When intermetallic In2AuBi3 (Cm) is calculated with optB88-vdW, the volume per atom is 29.2 A^3/atom. We ran DFT-LDA on cubic monocalcium silicate perovskite and found that its static k value is 20.6. In the lab, CaSiO3 (wollastonite, P-1) shows a static permittivity of 6 (at 10 kHz). When Mg3STe2 (P-3m1) is calculated with DD-r²SCANH, the calculated VBM–CBM gap is 1.64 eV. When Ta2W2Co (I4/mmm) is calculated with HSE (remark: not the ground state), the calculated VBM–CBM gap is 0.00 eV. When intermetallic V4WRu (Cmmm) ((001) in-plane biaxial strain of -1%) is calculated with r²SCAN (remark: without LO-TO splitting), the highest Γ-point phonon frequency is 348 cm-1. When Y2SeH4 (R-3m) is calculated with HSE, the C13 is 29.79 GPa, the C33 is 183.9 GPa, the C44 is 50.14 GPa, the Hill-averaged Poisson ratio is 0.206, the polycrystalline longitudinal sound velocity is 5.849 km s⁻¹ and the isotropic aggregate V_S is 3.558 km s⁻¹. When β-Ga2O3 (C2/m) (+3% biaxial strain in the (010) plane, other dimensions held) is calculated with r²SCAN, the energy relative to the unstrained structure is 24.22 meV/atom and the half-trace of the in-plane stress tensor (compression negative) is 11.55 GPa. When Pd3In (Pm-3m) (+1.5% biaxial strain in the (111) plane, other dimensions held) is calculated with r²SCAN, the average nearest-neighbour interatomic distance is 2.842 Å, the minimum first-shell coordination distance d_min of In is 2.842 Å and the longest center-to-vertex distance in the In coordination polyhedron is 2.870 Å. We ran DFT-LDA on AsCs4PZn (R3m) and found that its average electron effective mass is 0.27 m_0. We ran DFT-LDA on lead strontium sulfide (Pb2SrS3) (P-3m1) and found that its Debye temperature from elastic constants is 258.5 K. We ran PET-OMAD-S (machine-learned potential) on half-Heusler IrSbTi and found that its Hill-averaged Poisson ratio is 0.384, its polycrystalline longitudinal sound velocity is 4.761 km s⁻¹, its isotropic aggregate V_S is 2.070 km s⁻¹ and its Debye temperature from elastic constants is 260.5 K. When calcium fluorotitanate (Fm-3m) is calculated with GLLB-SC, the calculated VBM–CBM gap is 8.24 eV. We ran GGA-PBEsol on calcium lead tin telluride (CaPb2SnTe4) (P4/mmm) ((001) in-plane biaxial strain of -2.4%) and found that its softest optical mode frequency at q = 0 (negative if unstable) is 24.48 cm-1. When 27R-carborundum (under uniaxial strain of +3% in the [1-100] direction) is calculated with non-SCC DFTB (tight binding), the energy relative to the unstrained structure is 11.56 meV/atom and the uniaxial tensile stress (negative in compression) is 10.58 GPa. We ran GGA-PBEsol on half-Heusler lithium zinc arsenide and found that its E_f is -0.50 eV/atom. We ran HSE on BCuHg2S2Se2 (Pmn21) and found that its E_f is -0.30 eV/atom. We ran HSE on potassium thallium lead bromide (KTlPb2Br6) (R3) (using the KTlSn2Br6 cell parameters) and found that its calculated VBM–CBM gap is 3.34 eV. We ran r²SCAN on strontium zirconium nitride (SrZrN2) (R-3m) and found that its Hill shear modulus is 117.0 GPa, its Hill Young's modulus E_H is 283.0 GPa, its C11 is 326.0 GPa, its C12 is 84.70 GPa and its C13 is 72.35 GPa. We ran MACE-MPA-0 (machine-learned potential) on HfTa3C2N2 (P3m1) and found that its softest optical mode frequency at q = 0 (negative if unstable) is 55.55 cm-1. We ran GGA-PBEsol on lithium molybdenum chloride (LiMoCl6) (R-3) and found that its mean density of states in a window of roughly ±0.2 eV centred on E_F is 0.581 states/eV per atom, its spin polarization around the Fermi energy is 98.72 %, its Hill shear modulus is 11.41 GPa, its Hill Young's modulus E_H is 28.12 GPa, its C11 is 29.99 GPa and its C12 is 8.30 GPa. We ran r²SCAN on NbV3Ni8 (Immm) and found that its average distance d_avg from V to the 10 nearest atoms is 2.493 Å. We ran r²SCAN on Hg2S2Te3Zn3 (R3m) (applied [1-100]–[11-20] shear of +1.5%) and found that its energy relative to the unstrained structure is 0.358 meV/atom and its τ_shear is 0.300 GPa. We ran PET-OMat-S+D3(BJ) (machine-learned potential) on AlB4N5 (R3m) (+0.5% biaxial strain in the (0001) plane) and found that its direction-averaged lattice contribution to the thermal conductivity at 300 K is 180.2 W m-1 K-1, its κ_L perpendicular to c at 300 K is 233.4 W m-1 K-1 and its average lattice thermal conductivity of the isotopically pure crystal at 300 K is 217.3 W m-1 K-1. We ran HSE on intermetallic Zr2Bi (I4/mmm) and found that its volume per atom is 23.5 A^3/atom.